crystal, symmetry, system, functional, remark, E(α = 1 μm⁻¹) with SOC [eV]
Cs3Sb2Br9 (cesium antimony bromide), "P-3m1, no. 164", "gap: HSE06, wavelength: 589, thickness: 500", "r2SCAN with spin-orbit coupling, by independent particles and with the shift to HSE06's gap, where absorption reaches 1 per μm", "by direct transitions alone, 0.09 eV above the indirect gap", 2.40